DFT results

When a C atom (in C6H5CoO; bonded to O and Co, and to Pt of the surface) of the adsorbed product of the step CoCp(CO)2 → Co(C5H5)(CO)* + CO* on uncovered (111) face of platinum (coverage 0.94 per nm²) is calculated with r²SCAN+rVV10 (remark: not fully relaxed in its magnetic state; the product may have lower forms), the internuclear distance of the carbon-oxygen bond is 1.17 Å, the internuclear distance of the carbon-cobalt bond is 1.87 Å, the C–Pt bond length to the surface is 1.98 Å and the z coordinate relative to the highest non-hydrogen atom of the slab without adsorbate is 2.1 Å. When a C atom (in a molecule with no bond to the surface; bonded to O and Ru; one of 3 alike) of intact adsorbed tricarbonyl(2,3-dimethylbutadiene)ruthenium on OH-terminated amorphous Al2O3 (7.2 OH nm⁻²) (coverage 0.90 per nm²) is calculated with r²SCAN+rVV10 (remark: one small patch, and a learned potential made the glass; the surface is metastable, as it has a lower form), the internuclear distance of the carbon-oxygen bond is 1.14 Å, the internuclear distance of the carbon-ruthenium bond is 1.91 Å and the z coordinate relative to the highest non-hydrogen atom of the slab without adsorbate is 3.3 Å. We ran r²SCAN+rVV10 on a C atom (bonded to O and Co, and to Rh of the surface; one of 4 alike) of intact adsorbed dicobalt hexacarbonyl tert-butylacetylene on uncovered (111) face of rhodium (coverage 1.01 per nm²) (remark: partly dissociated, with a bond stretched by over 18%; at best metastable, as a reacted form is lower) and found that its internuclear distance of the carbon-oxygen bond is 1.18 Å, its internuclear distance of the carbon-cobalt bond is 1.83 Å, its C–Rh bond length to the surface is 2.01 Å and its z coordinate relative to the highest non-hydrogen atom of the slab without adsorbate is 2.1 Å. We ran r²SCAN+rVV10 on a C atom (bonded to O and Ni, and to Cu of the surface; one of 3 alike) of intact adsorbed Ni(CO)4 on uncovered (111) face of copper (coverage 1.14 per nm²) and found that its internuclear distance of the carbon-oxygen bond is 1.16 Å, its internuclear distance of the carbon-nickel bond is 1.95 Å, its C–Cu bond length to the surface is 1.95 Å and its z coordinate relative to the highest non-hydrogen atom of the slab without adsorbate is 2.0 Å. When a C atom (in C5H7NiO2; bonded to O and 2 C; one of 2 alike) of the adsorbed product of the step O-H* + Ni(acac)2 → O-Ni(acac)* + Hacac on hydroxylated α-cristobalite SiO2(101) (single silanols, 4.9 OH/nm²) (coverage 0.61 per nm²) is calculated with r²SCAN+rVV10 (remark: the product may have lower forms), the internuclear distance of the carbon-oxygen bond is 1.27 Å, the shortest C–C bond length is 1.41 Å, the longest C–C bond length is 1.50 Å and the z coordinate relative to the highest non-hydrogen atom of the slab without adsorbate is 3.2 Å. We ran r²SCAN+rVV10 on a C atom (bonded to O and Co, and to 3 Mo of the surface; one of 4 alike) of intact adsorbed dicobalt hexacarbonyl tert-butylacetylene on uncovered (110) face of molybdenum (coverage 0.65 per nm²) (remark: partly dissociated, with a bond stretched by over 18%) and found that its internuclear distance of the carbon-oxygen bond is 1.29 Å, its internuclear distance of the carbon-cobalt bond is 1.94 Å, its shortest C–Mo_surf bond distance is 2.09 Å, its longest C–Mo bond length to the surface is 2.34 Å and its z coordinate relative to the highest non-hydrogen atom of the slab without adsorbate is 1.6 Å. When a C atom (bonded to O and 3 C) of intact adsorbed tBuOH on bare Ru(0001) (coverage 0.99 per nm²) is calculated with r²SCAN+rVV10, the internuclear distance of the carbon-oxygen bond is 1.47 Å, the shortest C–C bond length is 1.51 Å, the longest C–C bond length is 1.52 Å and the z coordinate relative to the highest non-hydrogen atom of the slab without adsorbate is 3.4 Å.